HSE06 + Boltzmann transport with a constant mean free path gives C15 Be2Ta (r2SCAN-relaxed structure) (remark: not checked against measurements) an orbital magnetoresistance with the field perpendicular to the current (three-axis average, field × mean free path = 100 T nm) of 0.86 %, an orbital magnetoresistance with the field perpendicular to the current (three-axis average, field × mean free path = 1000 T nm) of 34 %, a longitudinal orbital MR (three-axis average, field × mean free path = 100 T nm) of 0.49 % and a longitudinal orbital MR (three-axis average, field × mean free path = 1000 T nm) of 12 %. PBEsol + Boltzmann transport with a constant mean free path gives ScRh3Si7 (R-3c) (r2SCAN structure) (remark: not checked against measurements) an orbital magnetoresistance with the field perpendicular to the current (three-axis average, field × mean free path = 100 T nm) of 1.2 %, an orbital magnetoresistance with the field perpendicular to the current (three-axis average, field × mean free path = 1000 T nm) of 59 %, a longitudinal orbital MR (three-axis average, field × mean free path = 100 T nm) of 0.54 % and a longitudinal orbital MR (three-axis average, field × mean free path = 1000 T nm) of 17 %.